Calculated properties

r²SCAN+rVV10 run on Ag2HgGeTe3S (Cm), neutral Te vacancy finished: change in net magnetic moment per vacancy = 0.00 μB
r²SCAN run on K-Pt-Sn compound KPtSn2 (Cmcm, No. 63) finished: G-modulus = 19 GPa, tensile modulus = 49 GPa